Calculated properties

- hydroxylated m-HfO₂(-111) (2.3 terminal + 2.3 bridging OH nm⁻²), one impact of a neutral 50 eV Ar atom, incident along the normal, aimed at a point 0.1 Å from the highest Hf atom, on a line that passes 1.78 Å from O 0.7 Å below the top and 0.10 Å from Hf 1.7 Å below the top, slab at 0 K, depths below the host's highest atom, negative above it: r2SCAN molecular dynamics (remark: the pseudopotentials make the closest collision's repulsion too high; the total energy wasn't well conserved; one trajectory, not a mean) E_kin,proj(t = 0.8 fs) 50.03 eV, E_kin,proj(t = 5 fs) 50.04 eV, E_kin,proj(t = 9.2 fs) 49.90 eV, E_kin,proj(t = 13.4 fs) 48.77 eV, E_kin,proj(t = 17.6 fs) 40.72 eV, E_kin,proj(t = 23.1 fs) 0.68 eV
- bilayer of GaSe-type Ga2SSe (S-Ga-Ga-Se from the bottom) on H-MoTe2 in AbA BccB stacking, site order bottom to top, uppercase = anion, coherently strained layers: optB86b-vdW (remark: not checked against measurements; sensitive to the choice of valence shells) interlayer gap Δz between the interfacial atomic planes 3.257 Å
- hydroxylated α-Al2O3(0001), with 5.1 terminal OH and 5.1 bridging OH per nm², reaction O-H* + SiH3(NiPr2) → O-SiH3* + HNiPr2 (first ligand exchange), 1.37 nm² cell: RPBE//r2SCAN+rVV10 (remark: r2SCAN+rVV10 missed its lab check on barriers) Ea from the adsorbed state 0.77 eV, ΔETS with reactants at infinite separation as reference 1.13 eV, backward barrier from the adsorbed products 1.27 eV, overall activation energy, largest rise from any state to a later one, with desorption included 1.13 eV
- N on O's site near the interface of SiO2 on the polar faces of GaN, 0.7 Å into the amorphous SiO2 from interface 1, the Ga face, (0001), of GaN against SiO2, at a site bonded to 2 Ga + 1 Si: HSE06 (remark: one site in one model; this method missed its lab check; includes rebonding) mass-weighted displacement ΔQ between charge states +1 and 0 5.2 amu^½ Å